Relaxed structures from a DFT study of one Pb atom on free-standing monolayer 1H-WSe2 with a vacancy of one W and all its six Se neighbours

They can include metastable forms and reference structures, such as a clean host or a free molecule. Learned potentials proposed many of the starting structures, and made any amorphous part.

A slab (PbSe48W26), relaxed in r2SCAN+rVV10:
75
Lattice="14.8463 8.5715 0 -14.8463 8.5715 0 0 0 17" pbc="T T F"
Se -1.599 4.639 6.842
Se 1.597 4.639 6.842
Se -4.912 4.711 6.849
Se 4.91 4.711 6.849
Se -8.257 4.767 6.84
Se 8.255 4.767 6.84
Se -10.031 7.637 6.842
Se -6.624 7.618 6.848
Se -3.287 7.599 6.848
Se -0.001 7.61 6.84
Se 3.285 7.599 6.848
Se 6.622 7.618 6.848
Se 10.03 7.637 6.842
Se -8.312 10.47 6.849
Se -4.939 10.499 6.848
Se -1.625 10.535 6.849
Se 1.623 10.535 6.849
Se 4.937 10.498 6.848
Se 8.31 10.47 6.849
Se -3.219 13.44 6.842
Se 3.217 13.44 6.841
Se -3.061 1.767 6.864
Se 3.058 1.767 6.864
Se -0.001 13.609 6.863
Pb -0.001 0 8.499
W -4.846 2.798 8.5
W -1.388 2.766 8.499
W 1.385 2.766 8.499
W 4.844 2.797 8.5
W -9.935 5.735 8.499
W -6.59 5.696 8.5
W -3.261 5.661 8.5
W -0.001 5.673 8.5
W 3.259 5.661 8.5
W 6.588 5.696 8.5
W 9.933 5.736 8.5
W -11.759 8.389 8.499
W 11.758 8.39 8.499
W -8.315 8.565 8.5
W -4.95 8.572 8.5
W -1.64 8.589 8.5
W 1.638 8.589 8.5
W 4.948 8.572 8.5
W 8.313 8.565 8.5
W -6.62 11.43 8.5
W 6.618 11.43 8.5
W -3.273 11.49 8.5
W -0.001 11.548 8.5
W 3.272 11.49 8.5
W -1.702 14.56 8.499
W 1.701 14.559 8.498
Se -3.059 1.766 10.134
Se 3.057 1.766 10.134
Se -0.001 13.611 10.134
Se -1.599 4.638 10.157
Se 1.597 4.638 10.157
Se -4.912 4.711 10.151
Se 4.91 4.71 10.151
Se -8.257 4.767 10.16
Se 8.256 4.767 10.16
Se -10.033 7.637 10.157
Se -6.624 7.618 10.153
Se -3.287 7.599 10.153
Se -0.001 7.61 10.16
Se 3.285 7.598 10.153
Se 6.622 7.618 10.153
Se 10.031 7.637 10.157
Se -8.313 10.469 10.151
Se -4.938 10.499 10.153
Se -1.625 10.535 10.151
Se 1.623 10.535 10.151
Se 4.937 10.499 10.153
Se 8.311 10.47 10.151
Se -3.218 13.441 10.157
Se 3.216 13.441 10.157

A slab (PbSe48W26), relaxed in r2SCAN+rVV10:
75
Lattice="14.8463 8.5715 0 -14.8463 8.5715 0 0 0 17" pbc="T T F"
Se -8.226 4.749 6.844
Se -4.873 4.684 6.848
Se -1.587 4.664 6.83
Se 1.586 4.664 6.83
Se 4.872 4.684 6.848
Se 8.224 4.749 6.843
Se -10.015 7.614 6.83
Se -6.613 7.6 6.849
Se -3.277 7.617 6.849
Se -0.001 7.645 6.843
Se 3.275 7.617 6.849
Se 6.611 7.601 6.849
Se 10.013 7.614 6.83
Se -8.355 10.45 6.847
Se 8.353 10.45 6.848
Se -4.959 10.498 6.848
Se 4.957 10.498 6.849
Se -1.621 10.582 6.848
Se 1.619 10.582 6.848
Se -3.247 13.437 6.83
Se 3.245 13.437 6.83
Se -2.959 1.708 6.855
Se 2.958 1.709 6.855
Se -0.001 13.727 6.854
Pb 0 0 8.499
W -4.792 2.766 8.5
W -1.32 2.818 8.501
W 1.319 2.818 8.501
W 4.79 2.766 8.5
W -9.913 5.723 8.5
W -6.558 5.672 8.5
W -3.247 5.672 8.5
W -0.001 5.698 8.5
W 3.245 5.672 8.5
W 6.556 5.672 8.5
W 9.911 5.723 8.5
W -11.747 8.306 8.501
W 11.745 8.305 8.501
W -8.312 8.547 8.499
W 8.31 8.547 8.499
W -4.95 8.572 8.499
W -1.635 8.628 8.5
W 1.633 8.629 8.5
W 4.948 8.572 8.499
W -6.656 11.414 8.499
W 6.655 11.414 8.5
W -3.29 11.496 8.499
W 3.288 11.496 8.5
W -0.001 11.611 8.5
W -1.782 14.591 8.501
W 1.779 14.591 8.501
Se -2.961 1.709 10.146
Se 2.959 1.709 10.147
Se -0.001 13.725 10.146
Se -8.226 4.749 10.157
Se -4.873 4.684 10.152
Se -1.588 4.665 10.17
Se 1.586 4.665 10.17
Se 4.872 4.684 10.152
Se 8.224 4.749 10.156
Se -10.013 7.614 10.17
Se -6.613 7.601 10.15
Se -3.277 7.617 10.15
Se -0.001 7.646 10.157
Se 3.275 7.617 10.15
Se 6.611 7.6 10.15
Se 10.012 7.614 10.17
Se -8.355 10.45 10.152
Se 8.353 10.45 10.152
Se -4.959 10.498 10.15
Se 4.957 10.498 10.15
Se -1.621 10.581 10.152
Se 1.619 10.582 10.152
Se -3.248 13.436 10.17
Se 3.245 13.436 10.17
